Calculated properties

According to GGA-PBEsol, rhombohedral Ca$_3$SO$_6$ (R$\bar{3}$) has a lowest zone-center optical phonon frequency (negative if imaginary) of 117.3 1/cm, an average high-frequency dielectric constant of 3.845, a n$_{avg}$ (long-wavelength limit, mean over directions) of 1.961 and a n$_e$ − n$_o$ of -0.015.

At the GGA-PBEsol level, monoclinic ordered Mg$_{0.25}$Zn$_{0.75}$O (Cm) shows a lowest zone-center optical phonon frequency (negative if imaginary) of 97.46 1/cm.

According to r2SCAN meta-GGA, monoclinic In$_3$AsS$_3$ (P2$_1$/m) has a lowest zone-center optical phonon frequency (negative if imaginary) of 31.47 1/cm.

At the r2SCAN meta-GGA level, Au2SnS2Se (Cmc21) shows a lowest zone-center optical phonon frequency (negative if imaginary) of 30.01 1/cm.

At the r2SCAN meta-GGA level, tetragonal Co$_4$HfGe$_3$ (I4/mmm) (remark: doubtful: it relaxed to a cell whose proportions differ from the given one's by over 8%) shows a lowest zone-center optical phonon frequency (negative if imaginary) of 106.3 1/cm.

At the SevenNet-l3i5 (machine-learned potential) level, tetragonal NiPd$_3$Fe$_4$ (I4/mmm) shows a lowest zone-center optical phonon frequency (negative if imaginary) of 50.61 1/cm.

At the GGA-PBEsol level, rhombohedral GaAg$_2$CoSc$_4$ (R$\bar{3}$m) shows a lowest zone-center optical phonon frequency (negative if imaginary) of 62.87 1/cm.

According to GGA-PBEsol, tetragonal CuSrSCl (P4/nmm) has a lowest zone-center optical phonon frequency (negative if imaginary) of -38.24 1/cm.

According to GGA-PBEsol, L10 NiFe has a lowest zone-center optical phonon frequency (negative if imaginary) of 213.0 1/cm.

At the MACE-MPA-0 (machine-learned potential) level, orthorhombic Pt$_2$Cu$_3$Fe$_4$ (Imm2) shows a lowest zone-center optical phonon frequency (negative if imaginary) of 89.19 1/cm.

According to PET-OMAD-S+D3(BJ) (machine-learned potential), monoclinic C$_5$H$_6$O$_2$ (P2$_1$/c) (at 1.5 GPa) has a lowest zone-center optical phonon frequency (negative if imaginary) of 49.51 1/cm.

At the EAM (force field) level, hexagonal Pd$_5$Mo (P$\bar{6}$2m) shows a lowest zone-center optical phonon frequency (negative if imaginary) of 71.55 1/cm.

According to r2SCAN meta-GGA, Al3N2As (I-4m2) (-0.75% biaxial strain in the (001) plane) has a lowest zone-center optical phonon frequency (negative if imaginary) of 146.4 1/cm.

According to MACE-MPA-0 (machine-learned potential), rhombohedral Al$_3$GaP$_3$Sb (R3m) has a lowest zone-center optical phonon frequency (negative if imaginary) of 90.38 1/cm.

At the PET-OMAD-S (machine-learned potential) level, Zr2Cu3AgSn4 (C222) shows a lowest zone-center optical phonon frequency (negative if imaginary) of -29.03 1/cm.

At the PET-OMAD-S (machine-learned potential) level, Ag3Ru4 (R-3m) shows a lowest zone-center optical phonon frequency (negative if imaginary) of 34.15 1/cm.

At the GGA-PBEsol level, trigonal PbTiScN (P$\bar{3}$m1) shows a lowest zone-center optical phonon frequency (negative if imaginary) of 43.27 1/cm.

According to PET-OMAD-S+D3(BJ) (machine-learned potential), C7H3IN4 (P21) (at 4.5 GPa) has a lowest zone-center optical phonon frequency (negative if imaginary) of -132.4 1/cm.

According to HSE06 hybrid DFT, hexagonal LaCsS$_2$ (P6$_3$/mmc) has a lowest zone-center optical phonon frequency (negative if imaginary) of 34.68 1/cm.

According to GGA-PBEsol, cubic RhIrW$_6$ (Pm$\bar{3}$) has a lowest zone-center optical phonon frequency (negative if imaginary) of 85.30 1/cm.

At the r²SCAN+D3(BJ) level, monoclinic C$_2$H$_3$AuClN (P2$_1$/m) shows a lowest zone-center optical phonon frequency (negative if imaginary) of 25.15 1/cm.

At the GGA-PBEsol level, ZrHfSi (I4/mmm) shows a lowest zone-center optical phonon frequency (negative if imaginary) of 106.7 1/cm.

At the HSE06 hybrid DFT level, tetragonal Sc$_4$CPb$_2$ (I4/mmm) shows a lowest zone-center optical phonon frequency (negative if imaginary) of 72.96 1/cm.

According to PET-OMat-S (machine-learned potential), tetragonal GaCo$_2$Fe (P4/mmm) has a lowest zone-center optical phonon frequency (negative if imaginary) of 124.3 1/cm.

According to MACE-MPA-0 (machine-learned potential), rhombohedral Ta$_5$Ti$_2$ (R$\bar{3}$m) has a lowest zone-center optical phonon frequency (negative if imaginary) of 38.74 1/cm.

At the r2SCAN meta-GGA level, delta-TiH$_2$ (Fm$\bar{3}$m) (-1% uniaxial strain along [110]) shows a lowest zone-center optical phonon frequency (negative if imaginary) of 1067 1/cm.

At the PET-MAD-S 1.6 (machine-learned potential) level, tetragonal SnPt$_6$Ta (P4/mmm) shows a lowest zone-center optical phonon frequency (negative if imaginary) of 61.59 1/cm.

According to SevenNet-l3i5 (machine-learned potential), tetragonal ordered Mg$_{0.5}$Zn$_{0.5}$S (P$\bar{4}$m2) (-0.75% biaxial strain in the (001) plane) has a lowest zone-center optical phonon frequency (negative if imaginary) of 101.4 1/cm.

At the GGA-PBEsol level, orthorhombic Be$_2$Cd$_3$S$_5$ (Imm2) shows a lowest zone-center optical phonon frequency (negative if imaginary) of 47.49 1/cm, an average high-frequency dielectric constant of 6.048 and a n$_{avg}$ (long-wavelength limit, mean over directions) of 2.459.

According to PET-OMAD-S (machine-learned potential), Sc3S2 (R-3m) has a lowest zone-center optical phonon frequency (negative if imaginary) of 135.2 1/cm.

According to Stillinger-Weber (force field), trigonal Hg$_4$Cd$_2$S$_3$Se$_3$ (P3m1) has a lowest zone-center optical phonon frequency (negative if imaginary) of 27.42 1/cm.

At the r2SCAN meta-GGA level, potarite (HgPd) (+4.5% shear strain between [100] and [001]) shows a lowest zone-center optical phonon frequency (negative if imaginary) of 107.8 1/cm.